DFT results

Within PBE0-D3(BJ)//ωB97X-D3(BJ), the gas-phase dissociative electron attachment e⁻ + V(NtBu)Br3 → VBr3⁻ + NtBu (remark: not checked against measurements; the double hybrid and the other functionals disagree) is found to have a thermodynamic threshold energy at 0 K of 0.58 eV.

Within rev-vdW-DF2, subsurface interstitial C under the Ni-terminated δ-Ni2Si(100) surface (axes b < a < c, 1.9 C atoms/nm², most stable site 2.15 to 4.3 Å deep) (remark: this method missed its lab check on pure metals; the clean slab may be magnetic) is found to have an E<sub>abs</sub>(C) relative to gas-phase CH<sub>4</sub> minus 2 H<sub>2</sub> (negative = energetically favorable) of 3.68 eV.

the aqueous cleavage of the Si-N bond of Si(NHSiH3)(NH2)2-NHSiH3 (a cluster model of silicon nitride) by HF with H3PO4 (3 further explicit waters, etchant at 1 mol/L, its parts already together, associative path) was studied in LC-ωPBE-D3(BJ)/SMD//B3LYP-D4 (remark: this method missed its lab check), where its Gibbs energy change ΔG for forming the prereaction complex from the separated reactants at 25 °C equals -12.9 kJ mol⁻¹, its free energy of the Si–F bond-forming transition state TS1 relative to the isolated reactants at 25 °C equals 1.6 kJ mol⁻¹, its free energy of intermediate 1 (adduct) at 25 °C with respect to the separated reactants equals -79.0 kJ mol⁻¹, its Gibbs free energy change ΔG on going from the separated reactants to the second TS (Si–O bond formation) at 25 °C equals -45.0 kJ mol⁻¹, its relative Gibbs energy of the adduct INT2 (25 °C, separated reactants as zero) equals -62.8 kJ mol⁻¹ and its G(TS3, 2 H transfers) − ΣG(isolated reactants) at 25 °C equals -56.0 kJ mol⁻¹.

Within LAK on r2SCAN geometries, an O atom (neighbours Zn at 1.97 Å (which has 4 O), Zn at 2.05 Å (4 O), Zn at 2.07 Å (4 O), In at 2.18 Å (3 O); 2.74 Å from the defect) at an O vacancy with one H 2.7 Å away (charge 0; as H on metal; the missing O was bonded to 1 In and 2 Zn; the metals nearest to the vacant site are In at 1.7 Å, Zn at 2.2 Å, Zn at 2.5 Å, Zn at 2.6 Å and Zn at 3.1 Å) in a-In-Zn-O (cation ratio In:Zn = 1:5) (remark: a learned potential made the glass; this form is never the stable one in HSE06) is found to have a s contribution to the local spin moment in the PAW sphere of 0.004 electrons and a p spin population ρ<sub>p</sub> inside the atom's PAW sphere of 0.072 electrons.